Calculated properties

formula  space group  case  functional  mean electron mass [m_e]
C10H12N2  P21/c, monoclinic  under an applied pressure of 0.5 GPa  PBEsol+D3(BJ)  1.43
ordered Zn0.5Hg0.5S  P3m1, trigonal  under an applied pressure of 2 GPa  PBEsol  0.07